According to PBEsol, Fe2CoPt2Ir3 (Pmm2) (-2% biaxial strain in the (010) plane) has a net magnetic moment μ of 0.90 μB/atom.

At the PBE+D3(BJ) level, 1T-PtSe2 (P-3m1) (at 1.5 GPa) shows a lowest optical phonon frequency at Γ (imaginary shown as negative) of 160.5 cm⁻¹.